{"compound": "B1-phase AlN with Ca occupying 33.3% and Ta occupying 16.7% of cation sites", "system": "0 GPa, Al24Ca16Ta8N48 quasirandom supercell, single configuration", "method": "r²SCAN", "remark": "not checked against measurements", "unit-cell edge length a [Å]": 4.501}
{"compound": "O in the Σ = 5 (210) symmetric tilt boundary of fcc Cu, tilt axis [001]", "system": "interstitial, 3.5 solute atoms/nm²", "method": "LAK + Landauer transport", "remark": "the same calculation in r2SCAN missed its lab check on pure metals' clean boundaries", "solute-induced increase in specific grain boundary resistance [fΩ m²]": 0.477, "area-normalized resistance [fΩ m²]": 0.623, "mean probability of electron backscattering at the interface [%]": 41.8, "G/A (Landauer) [×10¹⁵ S/m²]": 0.6714}
{"compound": "m-hafnium oxide", "system": "Pd on the Hf site (Pd_Hf), overall spin moment 1 μB when the defect charge is -1, 0 μB when it is -2, metastable arrangement when it is -2", "method": "r²SCAN", "remark": "a lower electronic state was found; such values missed their lab check", "Franck–Condon shift dFC in charge state -1, from the geometry of charge state -2 [eV]": 0.98, "Huang–Rhys factor on the q = -1 potential energy surface, starting from the q = -2 structure": 24, "ħΩ (charge -1, -1/-2 configuration coordinate) [meV]": 33, "Franck–Condon shift dFC in charge state -2, from the geometry of charge state -1 [eV]": 0.97, "Huang–Rhys factor on the q = -2 potential energy surface, starting from the q = -1 structure": 26, "ħΩ (charge -2, -1/-2 configuration coordinate) [meV]": 31}
{"compound": "clean anatase TiO2(101) surface", "system": "ordered monolayer of the carboxylic acid C11H5F17O2 (R-COOH → RCOO* + H*, R = 1H,1H,2H,2H-perfluorodecyl, H* on a surface anion), 3.45 molecules/nm², 2 per cell", "method": "rev-vdW-DF2", "remark": "this kind of calculation missed its lab check", "z_max(molecules) − z_max(uncoated surface), excluding H atoms [Å]": 14.2}
{"compound": "Si(100)-(2×1), with one H on each dimer atom", "system": "C atom (in C7H10Ru; bonded to 3 H and C) of the adsorbed product of the step Si-H* + Ru(EtCp)(dmpd) → Si-Ru(EtCp)* + Hdmpd (dmpd = 2,4-dimethylpentadienyl), coverage 0.85 per nm²", "method": "r²SCAN ΔSCF on r²SCAN+rVV10 geometries", "remark": "its lab check passed, but had no case like this; the product may have lower forms", "BE(C 1s) relative to E_vac of the surface prior to adsorption (single-line experimental calibration) [eV]": 289.70}
{"compound": "the gas-phase dissociative electron attachment e⁻ + GeMe3(acac) → GeMe2(acac) + CH3⁻", "system": "acac: acetylacetonato", "method": "r²SCAN-D4//ωB97X-D3(BJ)", "remark": "not checked against measurements", "thermodynamic threshold (T = 0 K) [eV]": 2.28}
{"compound": "aqueous ligand substitution [MoO2(OH)2(H2O)] + C6H6O3 → [MoO2(C6H5O3)(OH)(H2O)] + H2O", "system": "ligand, in any protonation state: maltolate", "method": "PBE0-D3(BJ)/SMD//B3LYP-D4 with no outer waters", "remark": "not checked against measurements, and ωB97M-V/SMD's mean absolute error on binding constants is 8.1 log units", "log K value for the reaction at 25 °C": 5.6}
{"compound": "amorphous InGaZnO4 (a-InGaZnO4)", "system": "O atom (of a hydroxyl; neighbours In at 2.23 Å (which has 5 O), In at 2.28 Å (6 O), In at 2.52 Å (6 O); H at 0.974 Å; 0.97 Å from the defect) at interstitial H (charge +1; as a hydroxyl; nearest metals In at 2.4 Å, In at 2.6 Å, Ga at 2.9 Å, In at 3.0 Å and Ga at 3.1 Å)", "method": "r²SCAN ΔSCF", "remark": "a learned potential made the glass; without the cell's charged background, about 0.2 eV higher per unit of positive charge", "oxygen 1s core-level binding energy minus its mean value in the film without defects [eV]": 1.45}
{"compound": "O vacancy near the Al2O3/cation-terminated In0.5Ga0.5As(001) interface", "system": "5.8 Å into the amorphous Al2O3 from interface 2, the lower cation-terminated (001) face of In0.5Ga0.5As against Al2O3, at a site bonded to 3 Al", "method": "HSE", "remark": "one site in one model", "net spin moment, q = +2 [Bohr magnetons]": 0.00, "shortest distance between Al atoms on opposite sides of the vacancy, charge state +2 [Å]": 4.01}
{"compound": "shorted capacitor of wurtzite Al0.67Sc0.33N (0001) on Ti-ended TiN(111) and under Al(111)", "system": "8 cation planes thick, ordered alloy with zigzag chains of the rarer cation, rock-salt TiN and fcc Al strained to fit the film, abrupt single-domain model, polarized away from the top interface", "method": "r²SCAN+rVV10", "remark": "not checked against measurements; the bottom electrode is strained by up to 5.6%; an electrode reconstructed", "film-center-to-bulk ratio of out-of-plane polarization [%]": 105}
{"compound": "amorphous indium gallium zinc oxide with an atomic ratio of In:Ga:Zn = 1:3:2", "system": "O atom (neighbours Zn at 1.95 Å (which has 4 O), Zn at 2.02 Å (3 O), In at 2.08 Å (6 O), Zn at 2.09 Å (5 O); 2.64 Å from the defect) at an O vacancy holding two H (charge 0; as two H on metals; the missing O was bonded to 1 Ga and 3 Zn; nearest metals Ga at 1.8 Å, Zn at 2.0 Å, Zn at 2.2 Å, Zn at 2.2 Å and Ga at 3.0 Å)", "method": "r²SCAN ΔSCF", "remark": "not checked against measurements; a learned potential made the glass", "oxygen 1s core-level binding energy minus its mean value in the film without defects [eV]": -0.34}
{"compound": "H3PO4-mediated Si–O bond scission in the SiO2 model cluster Si(OH)2F-OSiH3 in water", "system": "1 M etchant, 3 more waters treated explicitly, associative channel", "method": "r²SCAN-D4/SMD//B3LYP-D4", "remark": "this method missed its lab check; the change with temperature is unreliable", "base-10 logarithm of the per-bond Eyring rate in s⁻¹ at 80 °C and an etchant concentration of 1 mol L⁻¹": 2.0, "base-10 logarithm of the per-bond Eyring rate in s⁻¹ at 160 °C and an etchant concentration of 1 mol L⁻¹": 2.0}